First-principles data

When Al3 Au1 Zr2 (space group R3̄m) is calculated with HSE06, the formation energy per atom is -0.67 eV atom⁻¹.

When P3 Rh4 Y1 (space group P4/mmm) is calculated with LDA, the formation energy per atom is -1.05 eV atom⁻¹.

When In1 N6 Sc5 (space group P3̄m1) is calculated with PET-OMAD-S (machine-learned potential), the formation energy per atom is -1.71 eV atom⁻¹.

When GaAlS2Se (space group Cm) is calculated with SG4, the formation energy per atom is -0.74 eV atom⁻¹.

We ran r2SCAN on Fe1 In1 Ru2 (space group R3̄m) and found that its formation energy per atom is 0.08 eV atom⁻¹.

We ran r2SCAN+D3(BJ) on CdGa2GeO6 (space group P-3m1) and found that its formation energy per atom is -1.67 eV atom⁻¹.

We ran optB86b-vdW on Co1 Cu3 (space group R3̄m) (remark: doubtful: it includes the strain energy of another functional's geometry) and found that its formation energy per atom is 0.16 eV atom⁻¹.

We ran PET-OMat-S (machine-learned potential) on S2 Sb2 Te1 (space group R3̄m) (remark: doubtful: it includes the strain energy of another functional's geometry) and found that its formation energy per atom is -0.11 eV atom⁻¹.

When S1 Se1 Te2 Ti2 (space group P3m1) is calculated with rVV10, the formation energy per atom is -0.96 eV atom⁻¹.

We ran optB86b-vdW on Be3ZnSe4 (space group Amm2) (remark: doubtful: it includes the strain energy of another functional's geometry) and found that its formation energy per atom is -0.77 eV atom⁻¹.

We ran SevenNet-0 (machine-learned potential) on Ba2 Co2 Zn1 (space group R3̄m) (remark: doubtful: it relaxed to a cell whose proportions differ from the given one's by over 8%) and found that its formation energy per atom is -0.05 eV atom⁻¹.

We ran optB86b-vdW on Ca4 Ga5 In1 Si2 (space group Imm2) (remark: doubtful: it includes the strain energy of another functional's geometry) and found that its formation energy per atom is -0.45 eV atom⁻¹.

We ran SCAN+rVV10 on Ba2HgO3 (space group R-3m) and found that its formation energy per atom is -2.17 eV atom⁻¹.

When Sc4 Se7 Sn1 (space group P3̄m1) is calculated with LDA, the formation energy per atom is -1.45 eV atom⁻¹.

We ran MS2 on ScMo2Al4 (space group I4/mmm) and found that its formation energy per atom is -0.36 eV atom⁻¹.

We ran optB88-vdW on C1 Hf3 N2 Ti1 (space group I4mm) (remark: doubtful: it includes the strain energy of another functional's geometry) and found that its formation energy per atom is -1.53 eV atom⁻¹.

When CaMg2P2O8 (space group P-3) is calculated with WC, the formation energy per atom is -2.78 eV atom⁻¹.

When SrAg2GeSi (space group I4mm) is calculated with rev-vdW-DF2 (remark: doubtful: it includes the strain energy of another functional's geometry), the formation energy per atom is -0.34 eV atom⁻¹.

We ran rVV10 on 2H-SnS₂ and found that its formation energy per atom is -0.50 eV atom⁻¹. Experimentally, it has a formation enthalpy of -153.6 kJ/mol (298 K).

When Cr3 Si1 (space group Pm3̄n) is calculated with BEEF-vdW, the formation energy per atom is -0.33 eV atom⁻¹. Experimentally, it has a formation enthalpy of -30 kcal/mol, or -0.325 eV/atom (298 K).

When S3 Se1 Sn2 Zn2 (space group Cm) is calculated with N12, the formation energy per atom is -0.47 eV atom⁻¹.

We ran PBEsol on Se3 Y2 (space group R3̄c) and found that its formation energy per atom is -1.86 eV atom⁻¹.

We ran r2SCAN+D3(BJ) on Cu3 Ge2 Si1 Ti3 (space group P6̄2m) and found that its formation energy per atom is -0.51 eV atom⁻¹.

When Cu2MgSnS2Se2 (space group C2) is calculated with PBEsol, the formation energy per atom is -0.56 eV atom⁻¹.